Simulation summary

According to HSE06, manganese incorporated on the hafnium sublattice (Mn$_{Hf}$) in HZO (Pc) (polar orthorhombic phase, Hf and Zr in alternate (001) planes, charge -1, spin 2, about C1 symmetry, nucleus: Hf with 7 O at 2.04 to 2.28 Å, 3.69 Å from the atom with the most spin, mean of 2 alike) has a Voronoi spin population of the atom of 0.002 electrons and an atomic d spin population ρ$_{d}$ (PAW sphere) of 0.003 electrons.

At the HSE06 level, antisite carbon on the silicon sublattice neighboring nitrogen incorporated on the carbon sublattice (C$_{Si}$–N$_{C}$) in zincblende silicon carbide (3C polytype, charge 0, spin 1/2, about C3v symmetry, nucleus: Si with 4 C at 1.87 to 1.91 Å, 2.66 Å from the atom with the most spin, mean of 3 alike) shows a Voronoi spin population of the atom of 0.032 electrons, a s-orbital spin population in the atom's PAW sphere of 0.005 electrons, a N$_{p}$↑ − N$_{p}$↓ in the atom's PAW sphere of 0.006 electrons and an atomic d spin population ρ$_{d}$ (PAW sphere) of 0.006 electrons.

According to HSE06, manganese incorporated on the titanium sublattice (Mn$_{Ti}$) in rutile titanium dioxide (P4$_{2}$/mnm) (charge 0, spin 3/2, about D2h symmetry, nucleus: Ti with 6 O at 1.92 to 2.00 Å, 3.56 Å from the atom with the most spin, mean of 4 alike) has a Voronoi spin population of the atom of 0.005 electrons and an atomic d spin population ρ$_{d}$ (PAW sphere) of 0.005 electrons.

According to DD-PBE0 on HSE06 geometries, palladium incorporated on the hafnium sublattice (Pd$_{Hf}$) in monoclinic hafnium oxide (P2$_{1}$/c) (charge +2, spin 1, about C1 symmetry, nucleus: Hf with 7 O at 2.02 to 2.29 Å, 2.29 Å from the atom with the most spin) has a Voronoi spin population of the atom of -0.019 electrons.

According to HSE06, Ge on Al's site next to O on N's site in wurtzite AlN (P63mc) (charge +1, spin 1/2, about Cs symmetry, nucleus: Al with 4 N at 1.87 to 1.90 Å, 3.09 Å from the atom with the most spin, mean of 2 alike) (remark: this charge is never the stable one) has a Voronoi spin population of the atom of 0.012 electrons, a s-orbital spin population in the atom's PAW sphere of 0.002 electrons, a N$_{p}$↑ − N$_{p}$↓ in the atom's PAW sphere of 0.003 electrons and an atomic d spin population ρ$_{d}$ (PAW sphere) of 0.002 electrons.

At the PBEsol on HSE06 geometries level, Ge on Zr's site next to Y on Zr's site in monoclinic ZrO2 (P21/c) (charge 0, spin 1/2, about C1 symmetry, nucleus: Y with 7 O at 2.16 to 2.59 Å, part of the defect, 4.55 Å from the atom with the most spin) (remark: a lower, rearranged state exists) shows a Voronoi spin population of the atom of 0.007 electrons.

According to r2SCAN on HSE06 geometries, Ga on Si's site next to Sn on Si's site in alpha-quartz SiO2 (P3221) (charge 0, spin 1/2, about C1 symmetry, nucleus: Si with 4 O at 1.60 to 1.62 Å, 4.68 Å from the atom with the most spin) has a Voronoi spin population of the atom of 0.000 electrons.

According to PBEsol on HSE06 geometries, silicon incorporated on the indium sublattice neighboring zinc incorporated on the indium sublattice (Si$_{In}$–Zn$_{In}$) in bixbyite indium oxide (Ia-3) (charge +1, spin 1/2, on the In site with 6 O at a mean 2.19 Å and the In site with 6 O at a mean 2.19 Å, about C1 symmetry, nucleus: Si with 4 O at 1.65 to 1.68 Å, part of the defect, 2.63 Å from the atom with the most spin) (remark: a lower, rearranged state exists) has a Voronoi spin population of the atom of -0.005 electrons.